{"compound": "α-cristobalite SiO2(101) surface with 4.9 single silanol groups per nm²", "system": "band of the antisymmetric C-H stretch of CH3 bonded to N (the higher in wavenumber of 2 such; 3 modes per cell) at the reacting site after the step O-SiMe3* + ZrCp(NMe2)3 → O-Zr(C5H5)(NMe2)2* + SiMe3(NMe2) (earlier: SiMe3(NMe2) binds at O-H and loses NMe2 as HNMe2), 1.6 nm² cell", "method": "r²SCAN+rVV10", "remark": "the product may have lower forms", "mean internuclear distance r of the bonds taking part in the stretch [Å]": 1.093, "Cartesian interatomic force constant along the bond [eV/Å²]": 29.8}